formula & symmetry & system & functional & remark & result & measured \\
\hline
Li3Nb2BiO9 & No. 164 & - & LAK & - & electron effective mass 0.38 m₀ & - \\
ordered AlAs0.8Sb0.2 & No. 119 & under uniaxial strain of -0.5% in the [001] direction & r2SCAN meta-GGA & - & a 4.095 Å; cell length c 28.70 Å; density 3.838 g cm⁻³; mean distance to the closest neighbouring atom 2.487 Å; shortest Al–neighbor distance in the first coordination shell 2.472 Å; first-shell Al bond distance (max.) 2.615 Å & - \\
SnO & No. 29 & at p = 2 GPa & HSE06 hybrid DFT & - & theoretical bandgap energy 2.11 eV & SnO (P4/nmm) at ambient pressure: band gap 0.7 eV \\
ordered Ni3Te1.5Se0.5 & No. 146 & - & MACE-MPA-0 (machine-learned potential) & - & heat of formation -0.20 eV per atom & - \\
K2NaTiOF5 & No. 107 & - & SevenNet-l3i5+D3(BJ) (machine-learned potential) & - & volume 14.7 A^3/atom & - \\
MgB2C2 & Pnnm & - & HSE06 hybrid DFT & - & theoretical bandgap energy 2.26 eV & - \\
ordered RbMg0.5Cd0.5F3 & No. 225 & - & r²SCAN+SOC & - & theoretical bandgap energy 6.03 eV & - \\
ZnY3C & No. 221 & - & r2SCAN meta-GGA & doubtful: the average over energy may be far from the value at the Fermi level itself, and can even change the other way & D(E) averaged from about 0.2 eV below to about 0.2 eV above E_F 1.289 states/eV per atom & - \\
RuCu7 & No. 225 & - & WC & - & theoretical bandgap energy 0.00 eV & - \\
SrSn4S5 & No. 71 & - & r2SCAN meta-GGA & - & volume 25.3 A^3/atom & - \\
CaZn2O3 & No. 157 & - & DFT (PBEsol) & without LO-TO splitting & maximum zone-center phonon frequency (no LO-TO splitting) 568 1/cm & - \\
LuCuSi & No. 186 & - & PET-OMat-S (machine-learned potential) & - & lowest zone-centre optic mode frequency (negative when imaginary) 94.62 1/cm & - \\